- gas-phase ligand-exchange reaction SiH₂I₂ + SiH(CH₃)₃ → SiH₃I + SiI(CH₃)₃: PBE0-D3(BJ)//ωB97X-D3(BJ) (remark: not checked against measurements) ΔrH(298 K) -22.7 kJ mol⁻¹
- Ru(0001), with a quarter layer of O in hcp hollows (2×2), Cl atom (bonded to Si, and to Ru of the surface) of intact adsorbed SiMeCl3, coverage 0.99 per nm²: r2SCAN ΔSCF on r2SCAN+rVV10 geometries (remark: not checked against measurements; at best metastable, as a reacted form is lower) core-level Cl 2p3/2 binding-energy shift (relative to Cl bonded to Si in gaseous SiMeCl3, after adding the adsorbate-free surface's work function) -1.03 eV, initial-state part of the Cl 2p3/2 shift (relative to Cl bonded to Si in gaseous SiMeCl3, after adding the adsorbate-free surface's work function) 1.36 eV, final-state (screening) part of the Cl 2p3/2 shift (relative to Cl bonded to Si in gaseous SiMeCl3, after adding the adsorbate-free surface's work function) -2.39 eV
- α-cristobalite SiO₂(101) with 4.9 Q³ silanols/nm², Ga atom (in C2H4Ga; bonded to 2 C, and to 2 O of the surface) of the adsorbed product of the step O-GaEt2* → O-Ga(CH2CH2)* + C2H6 (earlier: GaEt3 binds at O-H and loses Et as C2H6), at a coverage of 0.61/nm²: r2SCAN ΔSCF on r2SCAN+rVV10 geometries (remark: not checked against measurements; the product may have lower forms) ΔEB(Ga 2p3/2) referenced to Ga bonded to 3 C in gas-phase Ga(C2H5)3 0.38 eV, initial-state part of the Ga 2p3/2 shift (relative to Ga bonded to 3 C in gaseous GaEt3) 0.75 eV, final-state (screening) part of the Ga 2p3/2 shift (relative to Ga bonded to 3 C in gaseous GaEt3) -0.37 eV
- GaAs, manganese substituting for gallium, charge -1, spin 5/2, about Td symmetry, nucleus: Ga with 4 As at 2.44 to 2.46 Å, 8.03 Å from the atom with the most spin, mean of 12 alike: r2SCAN on HSE06 geometries (remark: the isotropic part lacks core polarization; in a test radical the isotropic part was over 25% off the all-electron value) Fermi contact term for ⁶⁹Ga 2.25 MHz, ⁶⁹Ga anisotropic hyperfine parameter b (A∥ = a + 2b) 0.10 MHz
- amorphous indium gallium zinc oxide with an atomic ratio of In:Ga:Zn = 3:2:1, O atom (of those within 4 Å) whose 1s level changes most at interstitial H (charge -1): HSE06 ΔSCF on r2SCAN geometries (remark: not checked against measurements; a learned potential made the glass; without the cell's charged background, about 0.2 eV higher per unit of positive charge; some sites aren't minima in HSE06; some sites include a lasting rearrangement of the glass; most sites probably have a lower form) mean O 1s core-level binding-energy shift over 32 sites (relative to the O mean in the defect-free film) -0.23 eV, O 1s BE shift vs. the defect-free film's O mean (lowest of 32 sites) -0.90 eV, XPS binding-energy shift of O 1s from the oxygen average in the defect-free film (highest value among 32 sites) 0.79 eV, O 1s core-level shift (CLS) from the mean O 1s binding energy of the defect-free film, averaged over the 7 sites with 2 In and 1 Ga nearest neighbours -0.21 eV, O 1s core-level shift (CLS) from the mean O 1s binding energy of the defect-free film, averaged over the 5 sites with 2 In and 2 Ga nearest neighbours -0.04 eV, O 1s core-level shift (CLS) from the mean O 1s binding energy of the defect-free film, averaged over the 6 sites with 3 In and 1 Zn nearest neighbours -0.44 eV
- non-crystalline In-Ga oxide of metal composition In:Ga = 1:2, O atom (bonded to 2 In and 1 Ga; 3.10 Å from the defect) (the lower in coupling of 2 such) at an O vacancy holding one H (charge -1; as H on metal; the missing O was bonded to 1 In and 2 Ga; nearest metals Ga at 1.8 Å, In at 2.1 Å, Ga at 2.4 Å, In at 3.0 Å and Ga at 3.6 Å): LAK on r2SCAN geometries (remark: such values missed their lab check; a learned potential made the glass; it may ionize in a larger cell; metals trap two of the electrons, and in HSE06 such forms are almost never as stable as charge +1) C_Q(¹⁷O) 4.74 MHz
- tetragonal Ru₂Al₃ in I4/mmm, No. 139, interstitial sulfur atom, P_H₂S = P_H₂ = 1 bar, solid solution only, compounds not considered: r²SCAN (remark: not checked against measurements) log₁₀ solubility of S (S/host atomic ratio) at 100 °C -36.5, log₁₀ solubility of S (S/host atomic ratio) at 400 °C -21.8, log₁₀ solubility of S (S/host atomic ratio) at 800 °C -14.8
- InN, tungsten substituting for indium, charge state +3, free-carrier scattering neglected, defect concentration 1 × 10²⁰ cm⁻³: HSE06 (partly with r2SCAN force constants) + T-matrix and Boltzmann transport (remark: the same calculation in r2SCAN missed its lab check on dopants that give free carriers; from a small supercell, whose images affect the defect strongly) mean phonon-defect scattering rate τ⁻¹ at 0.5 THz from the mass perturbation VM alone 0.0067 ns⁻¹, mean phonon-defect scattering rate τ⁻¹ at 1 THz from the mass perturbation VM alone 0.12 ns⁻¹, mean phonon-defect scattering rate τ⁻¹ at 1.5 THz from the mass perturbation VM alone 0.82 ns⁻¹, mean phonon-defect scattering rate τ⁻¹ at 2 THz from the mass perturbation VM alone 4.3 ns⁻¹, mean phonon-defect scattering rate τ⁻¹ at 3 THz from the mass perturbation VM alone 22 ns⁻¹, mean phonon-defect scattering rate τ⁻¹ at 4 THz from the mass perturbation VM alone 15 ns⁻¹
- hydroxylated monoclinic ZrO2(-111), with 4.5 bridging OH per nm², C atom (in C9H24N3Zr; bonded to 3 H and N; one of 3 alike) of the adsorbed product of the step O-H* + Zr(NEtMe)4 → O-Zr(NEtMe)3* + HNEtMe, coverage 0.75 per nm²: r2SCAN ΔSCF on r2SCAN+rVV10 geometries (remark: not checked against measurements; the product may have lower forms) C 1s core-level binding-energy shift relative to C bonded to 3 H and N in gaseous Zr(NEtMe)4, averaged over 4 such atoms -0.85 eV, initial-state part of the C 1s shift (relative to C bonded to 3 H and N in gaseous Zr(NEtMe)4, a mean over 4 such atoms) 0.30 eV, final-state (screening) part of the C 1s shift (relative to C bonded to 3 H and N in gaseous Zr(NEtMe)4, a mean over 4 such atoms) -1.15 eV
- beta-Si3N4 in P63/m, C on Si's site next to Hf on Si's site, charge -2: r²SCAN (remark: such values missed their lab check) N 1s XPS binding energy shift from the pristine host (initial-state approximation, one atom 3.2 Å away from the defect center) -1.33 eV, Si 2p XPS binding energy shift from the pristine host (initial-state approximation, one atom 3.3 Å away from the defect center) -1.78 eV, initial-state N 1s ΔBE referenced to the defect-free host (1 atom, distance to defect center 3.4 Å, algebraic minimum over 2 nonequivalent sites at that distance) -1.57 eV, initial-state ΔEB(N 1s) w.r.t. perfect crystal (one atom at r = 3.4 Å from defect center, higher-valued of 2 site types at this r) -1.50 eV, initial-state Si 2p ΔBE referenced to the defect-free host (1 atom, distance to defect center 3.5 Å, algebraic minimum over 2 nonequivalent sites at that distance) -1.04 eV, initial-state ΔEB(Si 2p) w.r.t. perfect crystal (one atom at r = 3.5 Å from defect center, higher-valued of 2 site types at this r) -0.86 eV
- monoclinic InGaZnO₄ in P2/m, No. 10, rhenium substituting for gallium, Ga and Zn ordered in rows, charge +1, spin 3/2, about C1 symmetry, nucleus: In with 6 O at 2.14 to 2.24 Å, 3.64 Å from the atom with the most spin: r2SCAN on HSE06 geometries NQCC of ¹¹⁵In 147 MHz, local spin population from Voronoi analysis 0.007 electrons
- non-crystalline Ga-Zn oxide of metal composition Ga:Zn = 1:5, O atom (bonded to 1 Ga and 2 Zn; 2.88 Å from the defect) at an O vacancy holding two H (charge 0; as two H on metals; the missing O was bonded to 4 Zn; nearest metals Zn at 1.6 Å, Zn at 2.1 Å, Zn at 2.1 Å, Zn at 2.7 Å and Zn at 3.5 Å): r²SCAN (remark: such values missed their lab check; a learned potential made the glass; includes a lasting rearrangement of the glass) C_Q(¹⁷O) 4.87 MHz, electric-field-gradient (EFG) asymmetry η 0.45
- gas-phase formation of Ta(CH₃CH₂O)Br₄ and HBr from TaBr₅ and CH₃CH₂OH by protonolysis: ωB97X-D3(BJ) length of the newly formed Ta–O bond in the first product 1.84 angstrom, first-product Mayer bond order for the newly created Ta–O bond 1.29, partial atomic charge (Hirshfeld) on Ta in product 1 0.55 e, H-Br bond length in the second product (bond formed by the reaction) 1.42 angstrom, H–Br Mayer bond order in the second product (new bond) 0.99
- non-crystalline In-Ga oxide of metal composition In:Ga = 2:1, In atom (bonded to 6 O and 1 H; to 7 O without the defect; 2.31 Å from the defect) at an O vacancy with one H 4.1 Å away (charge -1; as H on metal; the missing O was bonded to 1 In and 2 Ga; the metals nearest to the vacant site are In at 1.6 Å, In at 1.6 Å, In at 2.9 Å, In at 3.2 Å and Ga at 3.5 Å): r²SCAN (remark: not checked against measurements; a learned potential made the glass; metals trap two of the electrons, and in HSE06 such forms are almost never as stable as charge +1; without the cell's charged background, about 0.2 eV higher per unit of positive charge; with the core hole its sign may differ) In 1s BE shift (initial state only) vs. mean In BE of the defect-free film -0.05 eV, initial-state contribution to the In 1s binding energy shift, referenced to the same atom with no defect present -0.09 eV
- gaseous NbCl4(NEtMe)⁺, doublet, cation of: tetrachloro(ethylmethylamido)niobium: ωB97X-D3(BJ) (remark: the ion is at best metastable) Hirshfeld charge on Nb 0.79 e, minimum Hirshfeld charge on a single Cl atom -0.10 e, most positive Hirshfeld charge on a single Cl atom -0.02 e, stockholder (Hirshfeld) charge on the ethyl(methyl)amido ligand 0.45 e, Hirshfeld spin density on Nb -0.02, lowest Hirshfeld spin population on a single Cl atom 0.00
- amorphous In-Zn oxide (In:Zn = 1:2), In atom (bonded to 5 O at 2.06 to 2.31 Å), defect-free, quenched sample 5: r2SCAN with semicore states (remark: such values missed their lab check, which had only other elements; a learned potential made the glass; the sign means little, as η is near 1) ¹¹⁵In quadrupole coupling C_Q (eQV_zz/h) 251 MHz
- Cu2O in Pn-3m, interstitial H, net spin 1 μB at charge 0 and 0 μB at charge -1, in a metastable form at charge 0: DD-r2SCAN mass-weighted lattice relaxation ΔQ between the 0 and -1 charge states 6.72 amu^½ Å, ΔR_max between charge states 0 and -1 0.85 angstrom
- non-crystalline In₂O₃, O atom (bonded to 4 In; 2.85 Å from the defect) at interstitial H (charge -1; as H on metal; nearest metals In at 2.1 Å, In at 2.2 Å, In at 2.4 Å, In at 2.5 Å and In at 3.2 Å): LAK on r2SCAN geometries (remark: such values missed their lab check; a learned potential made the glass; usually not the lowest form at this charge; includes a lasting rearrangement of the glass) C_Q(¹⁷O) 1.77 MHz
- transition state of the gas-phase ligand exchange SiH3N(CH3)2 + SiH(CH3)3 → SiH4 + Si(CH3)3(N(CH3)2), on the singlet surface: ωB97X-D3(BJ) imaginary frequency magnitude 181 cm-1, Si-Si bond length, additional bond between the reaction partners 2.87 angstrom, MBO(Si–Si) for the extra bond between the two reactants 0.16, Hirshfeld charge of the first reactant fragment 0.11 e
- dissociation of adsorbed HCOOH to adsorbed HCO and OH on the Mo(110) surface with PF₃ preadsorbed at a coverage of 3.6 nm⁻², lateral cell area: 1.12 nm²: harmonic transition-state theory on RPBE//rev-vdW-DF2 (remark: any barrier to entering the layer is left out) log10 of the reactive sticking coefficient at 300 °C, neglecting site blocking by the layer -0.6
- gas-phase protolysis SiCl(CH3)3 + CH3C(O)OH → SiCl(CH3)2(OC(CH3)(O)) + CH4: transition-state theory with Eckart tunneling on PW6B95-D3(BJ)//ωB97X-D3(BJ) (remark: the same calculation in ωB97M-V missed its lab check on rates) log₁₀ of the rate coefficient in cm³ molecule⁻¹ s⁻¹ at 100 °C in the high-pressure limit -35.4, log₁₀ of the rate coefficient in cm³ molecule⁻¹ s⁻¹ at 200 °C in the high-pressure limit -31.3, log₁₀ of the rate coefficient in cm³ molecule⁻¹ s⁻¹ at 300 °C in the high-pressure limit -28.5, log₁₀ of the rate coefficient in cm³ molecule⁻¹ s⁻¹ at 400 °C in the high-pressure limit -26.6
- SiH(NMe2)3 adsorbed on Ge(100)-(2×1), with one OH and one H on each dimer, and every OH on the same side of the row, coverage 0.78 per nm², intact: rev-vdW-DF2//r2SCAN+rVV10 (remark: not checked against measurements; at best metastable, as a reacted form is lower in r2SCAN+rVV10) E_ads (negative for stable adsorption) -0.79 eV
- amorphous indium gallium zinc oxide with an atomic ratio of In:Ga:Zn = 1:3:2, Ga atom (bonded to 4 O; 3.20 Å from the defect) (the higher in coupling of 2 such) at an O vacancy holding one H (charge +1; as H on metal; the missing O was bonded to 3 Ga; nearest metals Ga at 1.8 Å, Ga at 1.8 Å, Ga at 3.3 Å, Ga at 3.4 Å and Ga at 3.4 Å): LAK on r2SCAN geometries (remark: such values missed their lab check; a learned potential made the glass; the sign means little, as η is near 1) ⁷¹Ga quadrupolar coupling constant C_Q -17.6 MHz
- GaN, magnesium-vacancy pair (Mg_Ga–V_Ga), M_tot = 2 μ_B at q = -2, M_tot = 1 μ_B at q = -3: r²SCAN (remark: the pair isn't bound at some charges; such values missed their lab check) reorganization energy in charge state -2, from the optimized geometry of charge state -3 0.36 eV, mean number of phonons emitted (Huang–Rhys factor) on relaxing in charge state -2 from the charge -3 geometry 8.3, effective phonon frequency ħΩ for charge state -2 in the -2/-3 configuration coordinate diagram 33 meV, reorganization energy in charge state -3, from the optimized geometry of charge state -2 0.49 eV, mean number of phonons emitted (Huang–Rhys factor) on relaxing in charge state -3 from the charge -2 geometry 11, effective phonon frequency ħΩ for charge state -3 in the -2/-3 configuration coordinate diagram 38 meV